First-principles data

Compound	Space group	Case	measured	Functional	Remark	Result
Pb3CdSe4	Amm2	under 1 GPa pressure	-	GW (G0W0 from HSE06)	doubtful	extinction coefficient κ (λ = 589 nm) 0.807
CaNiO2	P4/mmm	-	-	LDA	-	V/N 10.7 Å^3/atom
CsBaI3	Cmcm	-	-	MACE-MPA-0 (machine-learned potential)	-	shear modulus (VRH average) 4.63 GPa; Hill-averaged Young's modulus 12.21 GPa; Hill-averaged Poisson ratio 0.318; longitudinal sound speed in the polycrystalline material 2.101 km s⁻¹; aggregate shear-wave velocity VS 1.085 km s⁻¹; elastic-constant Debye temperature TD 95.13 K
bismite (bismuth oxide)	-	under uniaxial strain of +2% in the [100] direction, other dimensions fixed	-	r2SCAN	-	conduction-band effective mass 0.86 m₀
Pb4CdTe5	I4/mmm	-2% biaxial strain in the (001) plane	-	HSE06	-	lattice constant a 4.475 Å; c lattice constant 32.08 Å; ρ_calc 8.161 g/cm³; mean nearest-neighbour distance 3.117 Å; shortest Cd nearest-neighbour distance 3.027 Å; largest Cd–ligand distance in the first coordination shell 3.165 Å
C6H4N2Se	P21/c	-	-	DD-RSH-CAM	-	calculated min. direct gap 5.892 eV
Ta2MoPt	P4/mmm	-	-	PBEsol	-	E_form -0.37 eV per atom
C2F3N	Cmc21	under 3 GPa pressure	-	rVV10	-	V/N 11.9 Å^3/atom
Ta2MoSe4Te2	P3m1	-	-	HSE06	doubtful: it includes the strain energy of another functional's geometry	E_form -0.73 eV per atom
Sc3TiO	Pm-3m	-	-	SevenNet-l3i5 (machine-learned potential)	not the ground state	shear modulus (VRH average) 36.88 GPa; Hill-averaged Young's modulus 97.92 GPa; elastic stiffness constant C11 137.6 GPa; elastic stiffness constant C12 73.03 GPa; elastic stiffness constant C44 40.30 GPa; Hill-averaged Poisson ratio 0.327
LaRuGeSi	P21/m	-	-	HSE06	-	incompressibility 123 GPa
La2PdNiSb2	P-6m2	-	-	PBEsol	-	lattice constant a 4.495 Å; c lattice constant 8.160 Å; ρ_calc 7.984 g/cm³; mean nearest-neighbour distance 2.826 Å
Al3P2As	P3m1	-	-	LDA	-	aggregate shear-wave velocity VS 3.949 km s⁻¹; elastic-constant Debye temperature TD 475.8 K
Ti2RuCoSb2	R3m	-	-	MS2	-	electronic density of states near the Fermi level (within about 0.2 eV) 0.885 states/eV per atom
copper gallium sulfide	F-43m	-	-	PBEsol	-	electronic density of states near the Fermi level (within about 0.4 eV) 0.230 states/eV per atom; relative energy vs. P-4m2 ordering 87.30 meV atom⁻¹
Ca4SnGeSe6	C2/m	-	-	DD-r2SCANH	-	calculated band gap Eg 1.91 eV
Ba2Nb5O9	P4/mmm	-	-	BLYP	-	electronic density of states near the Fermi level (within about 0.4 eV) 0.213 states/eV per atom
Ga3AlP2SbAs	P1	under 4 GPa pressure	-	ωB97X	-	calculated band gap Eg 5.37 eV
LaCoZn3	Pm-3m	under 15 GPa pressure	-	LDA	doubtful	net magnetic moment μ 0.00 μ_B/atom
zinc-blende GaSb	F-43m	-	band gap 0.72 eV (cubic, 300 K)	r2SCAN	-	calculated band gap Eg 0.39 eV
TaNbWMo	F-43m	-	TaNbWMo (bcc, Im-3m): density 13.75 g/cm³ (as-cast, near-equiatomic)	r2SCAN	-	lattice constant a 6.444 Å; ρ_calc 13.74 g/cm³; mean nearest-neighbour distance 2.791 Å
C20H16Br2	P-1	+0.8% biaxial strain in the (001) plane	-	HSE06+D3	-	largest H–ligand distance in the first coordination shell 1.085 Å; strain component in the direction normal to (001) -0.568 %
C2H8ClN5O	P-1	-3% uniaxial deformation along [001]	-	SCAN0	-	calculated min. direct gap 6.912 eV
PbSnS2	P-1	-	-	rev-vdW-DF2	-	hole conductivity effective mass (directional harmonic mean) 0.211 m₀
VFe2	I4/mmm	-	-	OFR2	doubtful	V/N 11.6 Å^3/atom
InScB2N4	I-42m	on the lattice of InGaB2N4	-	HSE06	-	calculated min. direct gap 3.514 eV; elastic stiffness constant C11 360.5 GPa; elastic stiffness constant C12 206.2 GPa; elastic stiffness constant C13 244.0 GPa; elastic stiffness constant C33 515.0 GPa; elastic stiffness constant C44 -14.19 GPa
PdCoSn	P4/nmm	-	-	SOGGA	-	E_form -0.17 eV per atom
MoAu5	P2/m	ε_biax = +1.6% in the (001) plane	-	EAM (force field)	-	V/N 17.2 Å^3/atom
ordered Cu5Al0.5In0.5	P-62m	-	-	MACE-MPA-0 (machine-learned potential)	-	V/N 12.9 Å^3/atom
ZrSnS4	P-4m2	-1% uniaxial deformation along [001]	-	r2SCAN	-	V/N 23.7 Å^3/atom
Ti6Ga2C	Fm-3m	-	-	MACE-MPA-0 (machine-learned potential)	-	incompressibility 139 GPa
Ag2ZnF4	Aem2	-	-	HSE06	-	calculated min. direct gap 2.814 eV